{"formula": "HfAl", "sg": "Cmcm", "case": "0.2 at.% excess Hf", "xc": "RPBE + dilute-defect thermodynamics", "remark": "the same calculation in r2SCAN missed its lab check on diffusion in compounds; a lower path may exist", "effective activation energy at 300 °C of diffusion by the Al antisite-vacancy pair, formation plus migration (along a) [eV]": 7.07, "effective activation energy at 300 °C of diffusion by the divacancy, formation plus migration (along a) [eV]": 4.87}
{"formula": "clean Mo(110)", "case": "reaction AlEt3 → AlEt2* + Et* (AlEt3 = triethylaluminium), 1.12 nm² supercell, gas pressure 10 Pa", "xc": "transition-state theory on optB88-vdW//r²SCAN+rVV10", "remark": "r2SCAN+rVV10 missed its lab check on sticking probabilities", "log10 of the net rate per site in s⁻¹, ignoring competing reactions (150 °C)": 4.3, "log10 of the net rate per site in s⁻¹, ignoring competing reactions (250 °C)": 4.0, "log10 of the net rate per site in s⁻¹, ignoring competing reactions (350 °C)": 3.6, "log10 of the net rate per site in s⁻¹, ignoring competing reactions (450 °C)": 2.9}
{"formula": "α-cristobalite SiO2(101) with 4.9 single silanols per nm²", "case": "O atom (in C2H4O; bonded to C, and to Si of the surface) of reacted MeCHO (turned into C2H5O2 (with OH from the slab, on Si)), coverage 0.61 per nm²", "xc": "r²SCAN+rVV10", "remark": "other products may be lower", "bond length O-C [Å]": 1.42, "bond length O-Si (to the surface) [Å]": 1.61, "height above the adsorbate-free surface's top heavy atom [Å]": -0.5}
{"formula": "the aqueous equilibrium [InCl(H2O)5]²⁺ ⇌ [InCl(OH)(H2O)4]⁺ + H⁺", "xc": "ωB97M-V/SMD//B3LYP-D4 with 12 explicit outer waters", "remark": "this method missed its lab check; the method's mean absolute error on like measurements is 1.6 log units", "pKa at 25 °C": 3.9, "standard Gibbs energy of reaction at 25 °C [kJ/mol]": 22.0}
{"formula": "gaseous SnH3(CF3)", "case": "name: trihydrido(trifluoromethyl)tin", "xc": "ωB97X-D3(BJ)", "Hirshfeld charge on the Sn atom [e]": 0.41, "Hirshfeld charge on each H atom [e]": -0.07, "Hirshfeld charge on the trifluoromethyl ligand [e]": -0.20}
{"formula": "HfB12", "sg": "Fm-3m, cubic", "xc": "r²SCAN+rVV10//rev-vdW-DF2", "remark": "not checked against measurements", "energy of formation [eV per atom]": -0.2}
{"formula": "Si dangling bond with mixed Ge/O/Si backbonding near the interface of a HfO2/SiO2 stack on Si0.75Ge0.25(001) pseudomorphic to Si", "case": "0.6 Å into the Si0.75Ge0.25 from interface 1, the upper (001) face of Si0.75Ge0.25 against SiO2, total charge 0, reaction: Si• + H2S → Si-SH + H", "xc": "LC-ωPBE", "remark": "one path at one site in one model; the released atom ends up bonded, not free; an end point may not be fully relaxed; the path dips below its end; not checked against measurements", "reaction energy (final less initial state) [eV]": 0.16}
{"formula": "gas-phase reaction Ir(C5Me5)(cod) + H2 → IrH(cod) + C5Me5H", "case": "cod: 1,5-cyclooctadiene", "xc": "ωB97M-V//PBE0-D3(BJ)", "remark": "not checked against measurements", "reaction enthalpy at 298 K [kJ/mol]": 259.8, "Gibbs energy of reaction at 298 K and 1 bar [kJ/mol]": 235, "Gibbs energy of reaction at 500 K and 1 bar [kJ/mol]": 217, "Gibbs energy of reaction at 700 K and 1 bar [kJ/mol]": 201}
{"formula": "substitutional Se on the Sn site in a freestanding puckered SnSe monolayer", "xc": "dielectric-dependent range-separated hybrid r²SCAN", "most stable charge with Fermi level in mid gap [e]": -2, "highest stable charge [e]": 2, "lowest stable charge [e]": -2}
{"formula": "N vacancy near the interface of SiO2 on polar GaN surfaces", "case": "interface 1: Ga-polar GaN(0001) against SiO2, site 1.3 Å into GaN with 4 Ga neighbours", "xc": "HISS", "remark": "one site in one model; the defect moves or rebonds away from this site; includes a wider rearrangement of the stack; the same calculation in HSE06 missed its lab check", "effective correlation energy U (charge 0) [eV]": 0.33, "effective correlation energy U (charge -1) [eV]": 1.40, "effective correlation energy U (charge -2) [eV]": -0.34}
{"formula": "first-order saddle point on the gas-phase ligand-exchange pathway from NbF5 + Si2H6 to NbHF4 + SiH3SiH2F", "case": "singlet-state reaction", "xc": "ωB97X-D3(BJ)", "Si-F distance (forming bond) [Å]": 1.90, "Si-F Mayer bond order (forming bond)": 0.51}
{"formula": "C2H5(ads) on Al3Ti(110) with Al termination", "xc": "rev-vdW-DF2", "net Bader charge on the adsorbate [e]": -0.70, "work function change on adsorption (one adsorbate per 1.4 nm²) [eV]": 0.05, "highest harmonic wavenumber of the adsorbate [cm-1]": 2973}
{"formula": "initially bare Pt(111), after adsorbing 15.0 Cl per nm²", "case": "0.80 nm² cell", "xc": "r²SCAN+rVV10", "remark": "a rebuilt layer, which a real surface needn't reach; r2SCAN+rVV10's magnetism here may be an artefact", "number of broken back bonds in the cell": 17}
{"formula": "dissociation of TeOF3⁻ into TeF3 and O⁻ in the gas phase", "xc": "ωB97M-V//ωB97X-D3(BJ)", "remark": "not checked against measurements", "dissociation energy at 0 K [eV]": 6.11}
{"formula": "Ce-doped polar orthorhombic HfO2 (Pca2₁) with Ce on 6.25% of cation sites", "case": "(001) film, 0% biaxial strain, Hf30Ce2O64 SQS cell, single domain, axis 1 = long axis, axis 3 ∥ P (fluorite reference)", "xc": "PBEsol", "remark": "not checked against measurements", "piezoelectric constant e33 [C/m²]": -1.41, "piezoelectric constant e31 [C/m²]": -1.50, "piezoelectric constant e32 [C/m²]": -1.41, "piezoelectric constant e15 [C/m²]": -0.19, "piezoelectric constant e24 [C/m²]": 0.68}
{"formula": "amorphous In-Ga-Zn-O (In:Ga:Zn = 1:1:2)", "case": "O atom (bonded to 1 In and 3 Zn; 2.62 Å from the defect) at an O vacancy (charge 0; the missing O was bonded to 2 In and 2 Zn; nearest metals Zn at 1.7 Å, In at 1.8 Å, In at 2.5 Å, Zn at 2.6 Å and Zn at 3.5 Å)", "xc": "LAK on r²SCAN geometries", "remark": "such values missed their lab check; a learned potential made the glass", "quadrupole coupling C_Q of ¹⁷O [MHz]": -1.72}
{"formula": "bare Rh(111)", "case": "N atom (in N2; bonded to N) of reacted N2O (split into N2 (on Rh) and O (on Rh)), coverage 1.01 per nm²", "xc": "RPBE ΔSCF on r²SCAN+rVV10 geometries", "remark": "other products may be lower", "core-level N 1s binding energy (from the Fermi level, calibrated to one measured line) [eV]": 398.83}
{"formula": "CF2 adsorbed on TiN(111) with a full monolayer of O at the next N lattice sites and 1/3 ML H bonded to the O", "case": "coverage 1.08 per nm², reacted: CHF2 (with H from the surface, on O)", "xc": "vdW-DF2", "remark": "not checked against measurements; an idealized termination; other products may be lower", "reactive adsorption energy from the gas (negative if exothermic) [eV]": -2.33}
{"formula": "In-Ga-O in the amorphous phase (In:Ga at. ratio 1:2)", "case": "13 O atoms (those within 4 Å of the defect) at an O vacancy (charge 0; the missing O was bonded to 1 In and 2 Ga; nearest metals Ga at 1.4 Å, Ga at 2.0 Å, In at 2.1 Å, Ga at 3.4 Å and Ga at 3.4 Å)", "xc": "r²SCAN", "remark": "not checked against measurements; a learned potential made the glass", "mean initial-state O 1s binding-energy shift (relative to the same atoms without the defect) [eV]": -0.01}
{"formula": "gaseous YCl3(PH3)⁻", "case": "doublet, anion of: trichloro(phosphine)yttrium", "xc": "ωB97X-D3(BJ)", "Hirshfeld charge on the Y atom [e]": 0.22, "least positive Hirshfeld charge on one Cl atom [e]": -0.41, "most positive Hirshfeld charge on one Cl atom [e]": -0.39, "Hirshfeld charge on the phosphine ligand [e]": -0.03, "Hirshfeld spin population on the Y atom": 0.69, "Hirshfeld spin population on each Cl atom": 0.02}
{"formula": "P6₃mc phase of ZnO with 1.39% of its zinc atoms replaced by antimony (5.9×10²⁰ cm⁻³)", "case": "neutral impurities periodically arranged on sites of 3m symmetry, undoped crystal's r2SCAN cell dimensions, no spin-orbit interaction", "xc": "TASK on r²SCAN geometries", "remark": "the same calculation in HSE06 missed its lab check; another form is close in energy, and other methods may prefer it", "optical effective mass along c (undoped host with as many electrons in rigid bands) [m_e]": 0.386, "optical effective mass perpendicular to c (undoped host with as many electrons in rigid bands) [m_e]": 0.404}
{"formula": "the reactant complex of the gas-phase oxidative addition CuCl + N2H4 → Cu(NH2)2Cl", "case": "singlet", "xc": "ωB97X-D3(BJ)", "entropy at 298 K and 1 bar relative to the separated reactants [J/(mol K)]": -135.6, "total Hirshfeld charge on the first reactant's atoms [e]": -0.22}
{"formula": "Si(111), with one H on each top Si atom", "case": "reaction Si-H* + BCl3 → Si-BCl2* + HCl (ligand exchange on a hydrogen-ended surface), 1.15 nm² cell", "xc": "r²SCAN+rVV10", "length of the new B-Si bond in the product [Å]": 2.02}
{"formula": "one Ni atom on free-standing monolayer 1T-HfSe2 with two Se vacancies, one in each face and as close as they can be", "xc": "rev-vdW-DF2 on r²SCAN+rVV10 geometries", "remark": "not checked against measurements; the empty opening is metastable", "barrier to pass through the sheet from where it lands [eV]": 0.94}
{"formula": "In-Ga-O in the amorphous phase (In:Ga at. ratio 1:1)", "case": "In atom (with a share of the trapped electrons; neighbours O at 2.15, 2.19, 2.20, 2.20 and 2.50 Å; nearest metal In at 2.78 Å; 3.6 Å from the defect) at interstitial H (charge -1; as a hydroxyl; nearest metals Ga at 2.5 Å, In at 2.7 Å, Ga at 2.8 Å, In at 3.1 Å and Ga at 3.3 Å)", "xc": "r²SCAN ΔSCF", "remark": "not checked against measurements; a learned potential made the glass; it may ionize in a larger cell; metals trap two of the electrons, and in HSE06 such forms are almost never as stable as charge +1; includes a lasting rearrangement of the glass; without the cell's charged background, about 0.2 eV higher per unit of positive charge", "core-level In 3d binding-energy shift (relative to its element's mean in the defect-free film) [eV]": -0.60}
{"formula": "Zr5Al3", "sg": "I4/mcm", "xc": "r²SCAN+rVV10//rev-vdW-DF2", "remark": "not checked against measurements; a lower electronic state may exist", "harmonic free energy of formation at 200 °C [eV/atom]": -0.424, "harmonic free energy of formation at 300 °C [eV/atom]": -0.421, "harmonic free energy of formation at 400 °C [eV/atom]": -0.419}
{"formula": "reaction Al(EtCp)(CH3)* → Al(CH3)* + (EtCp)* on Al-terminated RuAl(100)", "xc": "RPBE//rev-vdW-DF2", "remark": "this method puts whole depositions too far uphill", "reaction energy (each species adsorbed separately) [eV]": 0.08}
{"formula": "SnF4(001) surface", "case": "ligand transfer F* + SiCl4 → Cl* + SiFCl3, which hands Cl to a top Sn atom (originally bonded to 6 F), surface area of 1.65 nm² per cell", "xc": "ωB97M-V//r²SCAN+rVV10", "remark": "r2SCAN+rVV10 missed its lab check on barriers", "activation barrier (from the adsorbed state) [eV]": 1.05, "transition-state energy (relative to the separated reactants) [eV]": 0.70, "reverse barrier (from the adsorbed products) [eV]": 2.00, "overall barrier (largest rise from any state to a later one, desorption included) [eV]": 1.05}
{"formula": "A-type La2O3", "case": "N–vacancy defect pair (N_O–V_O), ground-state configuration in each charge state", "xc": "HSE06", "remark": "not checked against measurements", "transition level above valence band (0/-1) [eV]": 4.32, "pressure coefficient of the transition level's height above the valence band (0/-1) [meV/GPa]": 25, "pressure coefficient of the transition level's depth below the conduction band (0/-1) [meV/GPa]": -20}
{"formula": "CH3CHCH(ads) → CH3CCH(ads) + H(ads) on the Ru(10-11) surface", "xc": "rev-vdW-DF2", "remark": "this method missed its lab check", "activation barrier from the adsorbed reactant [eV]": 0.19}
{"formula": "amorphous InGaZnO4", "case": "O atom (neighbours Zn at 1.94 Å (which has 4 O), Zn at 1.98 Å (4 O), Zn at 2.02 Å (5 O), Zn at 2.06 Å (4 O); 3.24 Å from the defect) at an O vacancy holding one H (charge -1; as H on metal; the missing O was bonded to 2 Ga and 1 Zn; nearest metals Ga at 1.9 Å, Zn at 2.5 Å, Ga at 2.9 Å, Ga at 3.1 Å and In at 3.6 Å)", "xc": "r²SCAN", "remark": "not checked against measurements; a learned potential made the glass; metals trap two of the electrons, and in HSE06 such forms are almost never as stable as charge +1; includes a lasting rearrangement of the glass; without the cell's charged background, about 0.2 eV higher per unit of positive charge; with the core hole its sign may differ", "initial-state O 1s binding-energy shift (relative to its element's mean in the defect-free film) [eV]": -0.52, "initial-state O 1s binding-energy shift (relative to the same atom without the defect) [eV]": -0.65}
{"formula": "an extra Mg atom in amorphous SiO2 of low density", "case": "charge +1, mean over cells' lowest sites", "xc": "r²SCAN", "remark": "the glass is a bond-switching model", "Bader charge of Mg [e]": 1.46, "net spin moment [μB]": 1}